With LAK on r2SCAN geometries, we obtain for a Zn atom (bonded to 4 O; 3.38 Å from the defect) at an O vacancy (charge +2; the missing O was bonded to 2 In, 1 Ga and 1 Zn; nearest metals In at 2.4 Å, In at 2.5 Å, Zn at 2.6 Å, Ga at 2.8 Å and Zn at 2.9 Å) in amorphous indium gallium zinc oxide with an atomic ratio of In:Ga:Zn = 2:1:3 (remark: such values missed their lab check; a learned potential made the glass) a ⁶⁷Zn quadrupolar coupling constant C_Q of 21.6 MHz.

Calculations on the reaction O-H* + InMe3 → O-InMe2* + CH4 (InMe3 = trimethylindium) on amorphous SiO$_2$ surface bearing 4.1 OH groups per nm² (A = 1.45 nm², P = 10 Pa) with transition-state theory on r2SCAN+rVV10 (remark: this method missed its lab check on sticking probabilities; one patch of a glass that a learned potential made; the slab has a lower form) yield an Arrhenius E$_a$ of the reaction from the adsorbed state at 250 °C of 0.11 eV, a log10 of the prefactor of the reaction from the adsorbed state in s⁻¹ at 250 °C of 12.7, a log10 of the forward rate constant from the adsorbed state (s⁻¹) at 250 °C of 11.6, a log10 k$_r$ (reverse reaction, k$_r$ in s⁻¹) at 250 °C of -2.7 and a decadic logarithm of the reaction probability per incident molecule at 250 °C of -0.1.

With r²SCAN, we obtain for carbon (C) in Fd$\bar{3}$m ([11$\bar{2}$] shear on (111) at fixed hydrostatic p = 4 GPa, other σ$_{ij}$ relaxed, σ and ε taken with respect to the unsheared state at p) a strain enthalpy ΔH at shear strain γ = 21% of 349.5 meV atom⁻¹, a strain enthalpy ΔH at shear strain γ = 24.5% of 458.3 meV atom⁻¹, a strain enthalpy ΔH at shear strain γ = 28% of 574.3 meV atom⁻¹, a strain enthalpy ΔH at shear strain γ = 31.5% of 692.5 meV atom⁻¹ and a strain enthalpy ΔH at shear strain γ = 33.2% of 748.1 meV atom⁻¹.

Calculations on wurtzite AlN with Y on 16.7% of the cation sites ((0001) film at +1% biaxial strain, one quasi-random Al40Y8N48 cell, single domain) with GGA-PBEsol (remark: not checked against measurements) yield a stiffness coefficient C11 of 289 GPa, a stiffness coefficient C12 of 127 GPa, a stiffness coefficient C13 of 114 GPa, a stiffness coefficient C33 of 248 GPa and a stiffness coefficient C44 of 94 GPa.

Calculations on the polar Pca2₁ phase of Hf$_{0.5}$Zr$_{0.5}$O$_2$ with 3.12 cat.% Ca and compensating vacancies on 1.56% of O sites (ε = -1% (biaxial), (001) film, Zr$_{16}$Hf$_{15}$CaO$_{63}$ SQS supercell, uniform P reversal along the tetragonal-mediated path) with GGA-PBEsol (remark: not checked against measurements) yield a ferroelectric switching barrier of 47.6 meV per formula unit, a relative energy of the reversed state (initial state = 0, dopants not redistributed) of 17.6 meV per formula unit and a half of the polarisation reversal 2P_s along the c-axis of 52.3 μC cm⁻².

Calculations on the reaction Ge-H* + InMe3 → Ge-InMe2* + CH4 (ligand exchange on a hydrogen-ended surface) on Ge(100)-(2×1):H, one H per surface dimer atom (1.28 nm² slab cell) with r2SCAN+rVV10 yield a zero-point vibrational energy (ZPVE) correction to the barrier height, measured from the adsorbed state of -0.02 eV, a ΔE$_{ZPE}$ of the TS with respect to the separated reactants of 0.01 eV, a zero-point energy correction to the adsorption energy before reaction of 0.03 eV and a change in zero-point energy from the separated reactants to the separated products of 0.11 eV.

Calculations on NH3 adsorbed on Si(100)-(2×1), with one Br on each dimer atom (coverage 0.85 per nm², intact) with r2SCAN+rVV10 yield a net Bader charge of the adsorbate of 0.00 e and an adsorption-induced change in vacuum level, ΔE$_{vac}$ of -0.09 eV.

Calculations on an ordered monolayer of the phosphonic acid C11H23O3P (R-PO(OH)2 → RPO3H* + ½ H2, R = undec-10-enyl) on bare Cu(111) surface (4.55 × 10¹⁴ molecules/cm², 1 per cell) with BEEF-vdW on rev-vdW-DF2 geometries (remark: not checked against measurements) yield a per-molecule reaction energy ΔE$_r$ (from the uncoated surface and gaseous reactant, ΔE$_r$ < 0 favorable) of -1.42 eV and a bare-substrate work function of 4.98 eV.

With LC-ωPBE-D3(BJ)/SMD//B3LYP-D4, we obtain for the attack of aqueous HF$_2$⁻ on the SiGe cluster model SiH$_2$(OH)-Si(GeH$_3$)$_3$ with cleavage of the Si–Si bond (associative pathway, 3 additional explicit waters, etchant concentration 1 mol/L) (remark: this method missed its lab check) a ΔG(separated reactants → reactant complex) at 25 °C of 28.2 kJ mol⁻¹, a ΔG$_{TS1}$ relative to the sum of the isolated reactants (Si–F bond making, T = 25 °C) of 61.8 kJ mol⁻¹, a free energy of intermediate 1 (adduct) at 25 °C with respect to the separated reactants of 36.1 kJ mol⁻¹, a Gibbs free energy of TS2 (Si–Si bond cleavage) relative to the separated reactants at 25 °C of 65.6 kJ mol⁻¹, a ΔG(separated reactants → Int2) at 25 °C, with the bond cleaved and a new substituent on the central atom of 55.8 kJ mol⁻¹ and a G$_{rel}$ of the 3rd TS (H transfer, T = 25 °C, zero at separated reactants) of 55.1 kJ mol⁻¹.

Calculations on the gas-phase reaction Zr(iPr)Cl3 → ZrCl3 + iPr with a collision-limit estimate on r2SCAN-D4//PBE0-D3(BJ) (remark: not checked against measurements) yield a log10 of the upper limit to the high-pressure-limit rate constant (s⁻¹) at 200 °C of -7.8, a log10 of the upper limit to the high-pressure-limit rate constant (s⁻¹) at 300 °C of -3.1 and a log10 of the upper limit to the high-pressure-limit rate constant (s⁻¹) at 400 °C of 0.2.

With r2SCAN+rVV10, we obtain for the reaction Si-O + HF → Si-F + H-O of one molecule with one Si-O bond in amorphous MgSiO3 (at one 1.62 Å bond picked as typical, with the attacked Si bonded to 4 O, and the leaving O to 1 Si and 2 Mg at angles of 98° and 130° to the bond) (remark: this method missed its lab check on reaction energies; a learned potential made the glass; other bonds change too; the search is unsure in glasses with a metal) a ΔG$_{rxn}$ (25 °C, each gas at 1 bar) of 0.29 eV, a ΔG$_{rxn}$ (400 °C, each gas at 1 bar) of 0.85 eV and a ΔG$_{rxn}$ (900 °C, each gas at 1 bar) of 1.57 eV.

Calculations on incorporated water (one molecule, as H2O or two hydroxyls) in low-density InGaZnO$_4$ glass (ρ = 4.75 g·cm⁻³) (at a site beside a void where it rests at charge 0 as two hydroxyls, with O bonded to Ga at 1.89 Å, Ga at 2.19 Å, and O bonded to Zn at 1.88 Å, In at 2.20 Å, Fermi level at the conduction band minimum, against water vapour) with DD-PBE0 (remark: a learned potential made the glass; not checked against measurements, and a related check on crystals missed; without dispersion; one site in one model; includes a lasting rearrangement of the glass) yield a formation energy in charge state 0 of -1.35 eV.

Calculations on an ordered monolayer of the aminosilane C12H29NSi (O-H* + R-SiMe2(NMe2) → O-SiMe2R* + HNMe2, R = octyl) on OH-terminated α-Al$_2$O$_3$(0001) with a bridging OH density of 15.3 nm⁻² (3.41 × 10¹⁴ molecules/cm², 2 per cell) with BEEF-vdW on rev-vdW-DF2 geometries (remark: not checked against measurements) yield a per-molecule reaction energy ΔE$_r$ (from the uncoated surface and gaseous reactant, ΔE$_r$ < 0 favorable) of 0.65 eV.

With r2SCAN + Boltzmann transport with a constant mean free path, we obtain for Al2Ti in Cmmm (r2SCAN structure, axes a < c < b) (remark: this method missed its lab check; the bands' parts of the mean Hall coefficient nearly cancel, so unequal scattering could change even its sign) a Hall carrier density at 295 K from the absolute value of the average Hall coefficient of 27.4 ×10²² cm⁻³ and a carrier Hall mobility normalised to a mean free path of 1 nm at 295 K of 0.121 cm²/(V s).

With DD-RSH-CAM, we obtain for interstitial Cr in cubic Sc2O3 in Ia-3 a r$_{min}$(Cr–O), charge state q = +4 of 1.86 Å, a r$_{min}$(Cr–O), charge state q = +3 of 1.98 Å, a r$_{min}$(Cr–O), charge state q = +2 of 2.03 Å, a r$_{min}$(Cr–O), charge state q = +1 of 2.12 Å and a r$_{min}$(Cr–O), charge state q = 0 of 2.16 Å.

Calculations on Li on Hf's site in monoclinic HfO2 in P21/c (charge -3, no free-carrier scattering, averaged over directions) with HSE06 (partly with r2SCAN force constants) + T-matrix and Boltzmann transport (remark: the same calculation in r2SCAN missed its lab check on dopants that give free carriers; the defect's scattering is probably a little low; the host's anharmonic force constants fit less well than usual; rough, as an atom is too loosely held to be harmonic) yield a concentration of defects at which the phonon thermal conductivity at 300 K falls by 10% of 2.3e+19 per cm³ and a concentration of defects at which the phonon thermal conductivity at 300 K falls by 50% of 3.2e+20 per cm³.

With PBEsol on r2SCAN+rVV10 geometries, we obtain for perovskite SrTiO$_3$:Ca (6 Ca_Sr per 8 f.u.) (one stress-free SQS supercell, P42mc symmetry, a$_{pc}$ ≤ b$_{pc}$ ≤ c$_{pc}$) (remark: not checked against measurements) an average Born effective charge of Ti along the a axis of 6.77 e, a site-averaged b-axis Born effective charge of titanium of 6.77 e, a mean Z*$_{cc}$(Ti) of 6.03 e, an average Born effective charge of O along the a axis of -3.09 e, a site-averaged b-axis Born effective charge of oxygen of -3.09 e and a mean Z*$_{cc}$(O) of -2.87 e.

With ωB97X-D3(BJ), we obtain for gaseous InF2I a net dipole moment of 2.65 D.

Calculations on Br$_2$ adsorbate on a clean TiN(100) substrate (coverage 0.86 per nm², reacted: split into 2 × Br (on Ti), 1 Br-Br bond opened) with r2SCAN+rVV10 yield a net Bader charge on the adsorbate's original atoms of -1.32 e and an adsorbate-induced work-function shift, Δφ of 1.84 eV.

Calculations on a Zn atom (bonded to 4 O; to 3 O without the defect; 3.26 Å from the defect) at an O vacancy (charge 0; the missing O was bonded to 1 Ga and 2 Zn; nearest metals Zn at 1.3 Å, Ga at 1.8 Å, Zn at 2.8 Å, Ga at 3.0 Å and Zn at 3.1 Å) in amorphous Ga-Zn oxide (Ga:Zn = 2:1) with r²SCAN (remark: not checked against measurements; a learned potential made the glass; includes a lasting rearrangement of the glass; with the core hole its sign may differ) yield a Zn 1s binding energy shift without final-state effects, relative to the Zn average in the defect-free film of -0.36 eV and a ΔE$_B$(Zn 1s, initial state) with respect to the same site in the defect-free cell of -0.92 eV.

Calculations on the reaction O-H* + MoCp2H2 → O-MoH(C5H5)2* + H2 (MoCp2H2 = bis(cyclopentadienyl)dihydridomolybdenum) on a-WO$_3$ surface (4.1 OH nm⁻²) representing the native oxide of tungsten (lateral cell area: 1.46 nm²) with r2SCAN+rVV10 (remark: this method missed its lab check on barriers; from a constrained structure, not a true saddle; its electronic state is in doubt; one patch of a glass that a learned potential made) yield a reaction barrier from the adsorbed state of 2.49 eV and a saddle-point energy relative to the isolated reactants of 1.14 eV.

Calculations on the reaction VCl$_3$I(g) → VCl$_3$(g) + I(g) with r2SCAN-D4//ωB97X-D3(BJ) (remark: not checked against measurements) yield an energy required to break the bond at T = 0 K of 2.12 eV.

With LDA, we obtain for polar orthorhombic (Pca21) Hf0.5Zr0.5O2 with La on 3.12% of the cation sites, Gd on 3.12% of the cation sites and compensating vacancies on 1.56% of the O sites (stress-free, one quasi-random Hf15Zr15LaGdO63 cell, single domain, axis 1 the long one and 3 along the polarization as counted from fluorite) (remark: not checked against measurements) an e33 of -1.71 C/m², an e31 of -1.07 C/m², an e32 of -1.65 C/m², an e15 of -0.13 C/m² and an e24 of 0.71 C/m².

With transition-state theory on optB88-vdW//r2SCAN+rVV10, we obtain for WOCl4 adsorbed on amorphous Si$_3$N$_4$ with surface densities of 4.3 NH$_2$ and 4.3 NH per nm² (lateral cell area: 1.16 nm²) (remark: not checked against measurements; includes a surface proton's move; one patch of a glass that a learned potential made; the slab has a lower form) an Arrhenius E$_a$ for molecular desorption at 250 °C of 1.88 eV, a log10 of the rate constant for non-dissociative desorption in s⁻¹ at 150 °C of -3.9, a log10 of the rate constant for non-dissociative desorption in s⁻¹ at 250 °C of 0.4, a log10 of the rate constant for non-dissociative desorption in s⁻¹ at 350 °C of 3.3 and a log10 of the rate constant for non-dissociative desorption in s⁻¹ at 450 °C of 5.4.